| compound | space group | system | method | remark | top zone-centre optical mode [cm-1] |
|---|---|---|---|---|---|
| In3Ga3NAs5 | Pmm2 | - | GGA-PBEsol | without LO-TO splitting | 492 |
| tetragonal Ag2Zn | I4/mmm | +2.4% (100) biaxial strain, out-of-plane dimension fixed | HSE12s | without LO-TO splitting | 137 |
| rhombohedral InGa5BAs7 | R3m | - | PET-OMAD-S (machine-learned potential) | without LO-TO splitting | 611 |
| rhombohedral MgHg4S3Te2 | R3m | - | r²SCAN | without LO-TO splitting | 282 |
| hexagonal NaCaLuH6 | P-6 | at a pressure of 10 GPa | r²SCAN | without LO-TO splitting | 1416 |
| trigonal BaLu2O3 | P-3m1 | - | HSEsol+SOC | without LO-TO splitting | 432 |
| hexagonal MgZnSn | P63/mmc | - | GGA-PBEsol | without LO-TO splitting | 280 |
| orthorhombic Ga2AlN2P | Imm2 | ε_biax = +1.5% in the (100) plane | r²SCAN | without LO-TO splitting | 630 |
| tetragonal MgNiPd2 | P4/mmm | - | GGA-PBEsol | without LO-TO splitting | 311 |
| MgFeNi2C | P4/mmm | -1% uniaxial strain along [100] | GGA-PBEsol | without LO-TO splitting | 636 |
| tetragonal Cu2ScAlSe4 | I-42m | ε_biax = +1.5% in the (001) plane | GGA-PBEsol | without LO-TO splitting | 340 |
| hexagonal NbCo5 | P-62m | using the MnCo5 cell parameters | r²SCAN | doubtful; without LO-TO splitting | 275 |
| KLu2NbO6 | R3 | - | MACE-MPA-0 (machine-learned potential) | without LO-TO splitting | 657 |
| trigonal Pt2ZrS4Te2 | P3m1 | using the Hf2ZrS4Te2 cell parameters | r2SCAN+rVV10 | without LO-TO splitting | 321 |
| NaTl4Br3I2 | C2/m | - | HSE | without LO-TO splitting | 173 |
| cubic PtFe2 | Fm-3m | - | GGA-PBEsol | without LO-TO splitting | 213 |
| triclinic BeCdGeS3O | P1 | ε_biax = -2% in the (010) plane | r²SCAN | without LO-TO splitting | 824 |
| rhombohedral Pb3MoO6 | R-3 | using the Ca3MoO6 cell parameters | PET-OMat-S (machine-learned potential) | without LO-TO splitting | 746 |
| orthorhombic Sr2SnO4 (strontium orthostannate) | Cmce | ε_biax = -3% in the (100) plane | r²SCAN | without LO-TO splitting | 792 |
| cubic MgCd3O4 | P-43m | - | MACE-MPA-0+D3(BJ) (machine-learned potential) | without LO-TO splitting | 496 |
| rhombohedral Au3GaAlSb5 | R3m | - | GGA-PBEsol | without LO-TO splitting | 315 |
| cubic AuBC4N4 | P-43m | - | PET-OMAD-S (machine-learned potential) | without LO-TO splitting | 2271 |
| tetragonal ZrPt8 | I4/mmm | - | PET-OMat-S (machine-learned potential) | without LO-TO splitting | 196 |
| CuInAl3GaO8 | R3m | -1.5% biaxial strain in the (0001) plane | PET-MAD-S 1.6 (machine-learned potential) | without LO-TO splitting | 782 |